Computed values

r2SCAN predicts that a Zn atom (bonded to 4 O at 1.95 to 2.08 Å) in non-crystalline Ga-Zn oxide of metal composition Ga:Zn = 1:2 (no defects, quench #7) (remark: such values missed their lab check; a learned potential made the glass; the sign means little, as η is near 1) has a ⁶⁷Zn quadrupole coupling C_Q (eQV_zz/h) of 14.5 MHz and a η (EFG) of 0.95.

HSE06 on r2SCAN geometries predicts that a Zn atom (bonded to 5 O at 1.95 to 2.10 Å) in a-InGaZnO (In:Ga:Zn = 1:4:1) (no defects, quench #7) (remark: such values missed their lab check; a learned potential made the glass) has a ⁶⁷Zn quadrupole coupling C_Q (eQV_zz/h) of 14.8 MHz.

HSE06 on r2SCAN geometries predicts that a Zn atom (bonded to 4 O; 2.52 Å from the defect) at interstitial H (charge -1; as a hydroxyl; nearest metals Zn at 2.5 Å, In at 2.5 Å, Zn at 2.5 Å, In at 2.9 Å and Zn at 3.1 Å) in non-crystalline In-Zn oxide of metal composition In:Zn = 2:1 (remark: such values missed their lab check; a learned potential made the glass; it may ionize in a larger cell; metals trap two of the electrons, and in HSE06 such forms are almost never as stable as charge +1) has a ⁶⁷Zn quadrupole coupling C_Q (eQV_zz/h) of -28.2 MHz.

HSE06 on r2SCAN geometries gives a Zn atom (bonded to 3 O; 3.97 Å from the defect) at an O vacancy holding one H (charge +1; as H on metal; the missing O was bonded to 2 In and 2 Zn; nearest metals Zn at 1.9 Å, Zn at 1.9 Å, In at 2.1 Å, In at 2.5 Å and Zn at 3.7 Å) in a-InGaZnO (In:Ga:Zn = 3:1:1) (remark: such values missed their lab check; a learned potential made the glass) a ⁶⁷Zn quadrupole coupling C_Q (eQV_zz/h) of 52.4 MHz.

LAK on r2SCAN geometries predicts that a Zn atom (bonded to 4 O; 3.89 Å from the defect) at an O vacancy holding one H (charge +1; as H on metal; the missing O was bonded to 4 Zn; nearest metals Zn at 1.9 Å, Zn at 2.0 Å, Zn at 2.2 Å, Zn at 2.3 Å and Zn at 2.7 Å) in non-crystalline In-Zn oxide of metal composition In:Zn = 1:5 (remark: such values missed their lab check; a learned potential made the glass) has a ⁶⁷Zn quadrupole coupling C_Q (eQV_zz/h) of 35.9 MHz.

r2SCAN predicts that a Zn atom (neighbours O at 1.88, 1.92, 2.12 and 2.16 Å; nearest metal Ga at 3.04 Å; 2.79 Å from the defect) at interstitial H (charge +1; as a hydroxyl; nearest metals In at 2.5 Å, Zn at 2.5 Å, Zn at 2.8 Å, In at 2.9 Å and In at 3.0 Å) in a-InGaZnO (In:Ga:Zn = 3:2:1) (remark: such values missed their lab check; a learned potential made the glass) has a ⁶⁷Zn quadrupole coupling C_Q (eQV_zz/h) of 53.7 MHz and a η (EFG) of 0.62.

r2SCAN predicts that a Zn atom (bonded to 4 O; 3.09 Å from the defect) at interstitial H (charge -1; as H on metal; nearest metals Zn at 1.7 Å, Zn at 1.9 Å, Zn at 2.0 Å, Zn at 3.1 Å and Zn at 3.4 Å) in a-InGaZnO (In:Ga:Zn = 1:3:6) (remark: such values missed their lab check; a learned potential made the glass; usually not the lowest form at this charge; includes a lasting rearrangement of the glass) has a ⁶⁷Zn quadrupole coupling C_Q (eQV_zz/h) of -22.1 MHz and a η (EFG) of 0.87.

r2SCAN predicts that a Zn atom (bonded to 4 O; 3.99 Å from the defect) at interstitial H (charge +1; as a hydroxyl; nearest metals Zn at 2.3 Å, Zn at 2.4 Å, Zn at 2.5 Å, Zn at 2.8 Å and In at 3.3 Å) in amorphous In-Zn oxide (In:Zn = 1:3) (remark: such values missed their lab check; a learned potential made the glass; includes a lasting rearrangement of the glass) has a ⁶⁷Zn quadrupole coupling C_Q (eQV_zz/h) of 34.7 MHz and a η (EFG) of 0.37.